Computed values

Within DFT (PBEsol), Ta2Nb3Ge (space group R-3m) is found to have a density of states within about 0.2 eV of the Fermi level of 0.846 states/eV per atom, a shear modulus (Hill average) of 60.69 GPa, a Young's modulus (Hill average) of 164.3 GPa, an elastic constant C11 of 248.5 GPa, an elastic constant C12 of 153.0 GPa and an elastic constant C13 of 138.4 GPa.